When the (0 0 1) surface of strontium scandium aluminum oxide (Sr6Sc2Al4O15) in #5 (terminated by a half layer of Sr, with O beneath, from the bulk band edges) is calculated with hybrid DFT (HSE06), the ionization potential is 5.23 eV.

When perovskite CuSeO3(1 1 0) (O-terminated, with Se, O, O and 2 Cu beneath, from the bulk band edges) is calculated with DFT (r2SCAN), the ionization potential is 6.72 eV.

We ran r2SCAN+rVV10 on the (0 0 1) surface of rubidium silver uranium sulfide (RbAgUS3) in #63 (S-terminated, with U beneath, from the bulk band edges) and found that its ionization potential is 5.08 eV.

When NaLaNiWO6(1 0 0) in #11 (terminated by 2 O, with O and LaNiW beneath, from the bulk band edges) is calculated with r2SCAN+U, the ionization potential is 6.70 eV.

When Ho2Zn(SO4)2(TeO3)2(0 0 1) in #2 (terminated by a half layer of Zn, with O beneath, from the bulk band edges) is calculated with hybrid DFT (HSE06) (remark: 4f levels left out), the ionization potential is 7.37 eV.

When the (0 1 0) surface of indium aluminum arsenide (InAl2As3) in #9 (InAlAs2-terminated, with As beneath, from the bulk band edges) is calculated with r2SCAN+rVV10, the ionization potential is 5.47 eV.

When the (01-1) surface of Cu2InAlSe3S in P1 (ending in Se over Al, from the bulk band edges) is calculated with DFT (r2SCAN), the ionization potential is 5.22 eV.

When the (11-20) surface of calcium nickel oxide (Ca4NiO6) in #167 (terminated by 2 Ca, with 2 O beneath, from the bulk band edges) is calculated with hybrid DFT (HSE06), the ionization potential is 5.13 eV.